DFT results

Task: estimate the RPBE on rescaled PBEsol geometries result for the [11-2]-oriented open step edge on the (111) face of NiSi₂ (C1 (fluorite), unreconstructed, vicinal plane: (597), terrace: 13.3 Å wide with a complete Si-Ni-Si top layer, step: one layer high and stoichiometric, edge: most stable in PBEsol at the centre of the chemical potential window, lowest coordination number: 5 (silicon)) (remark: such dipoles came out smaller than the few measured ones).
Answer: dipole moment per step-edge period μ_step (positive for a work function decrease) -0.371 D

Task: estimate the r²SCAN+rVV10 on rescaled PBEsol geometries result for the surface step with line direction [011] on the (100) plane of Pt (space group Fm-3m) (obtained from the unreconstructed stepped (5 -1 1) surface with single-layer steps and 6.9 Å terraces) (remark: such dipoles came out smaller than the few measured ones).
Answer: dipole moment per step-edge period μ_step (positive for a work function decrease) 0.068 D

Q: What does RPBE on rescaled PBEsol geometries give for the open step along [11-2] on the (111) surface of Co (space group Fm-3m) (unreconstructed, one layer high, from the vicinal (354) surface with terraces 9.8 Å wide) (remark: such dipoles came out smaller than the few measured ones)?
A: The dipole moment per step-edge period μ_step (positive for a work function decrease) is 0.422 D.